Simulation summary

## tetragonal Mg₂Y₃Ag in P4/mmm
r2SCAN results
volume: 26 A^3/atom